We ran r²SCAN on the (10-10) surface of Ba6PtNi (P-31c) (13.2 Å film) and found that its work function is 2.3 eV.

When the In_Ge defect (next to 2 Ge, 3 Si, 3 Ti and 2 Zr) in ordered Zr₀.₂₅Ti₀.₇₅Ge₀.₇₅Si₁.₂₅ (P2) (1 of 9 replaced) is calculated with HSE, the density of states N(E) averaged over approximately E_F ± 0.4 eV is 0.308 states/eV per atom.

We ran r²SCAN on ordered Y₂AgIn₀.₅Ga₀.₅(112̄0) surface (R3̄m) (7.7 Å thick film) and found that its density of states N(E) averaged over approximately E_F ± 0.2 eV is 0.687 states/eV per atom.

When the V_Ag⁰ defect in TiCoAgAl (P4mm) (supercell of 32 atoms) is calculated with r²SCAN, the mean outward relaxation of the nearest neighbours around the defect is -0.013 Å and the largest displacement magnitude among host-lattice atoms is 0.047 Å.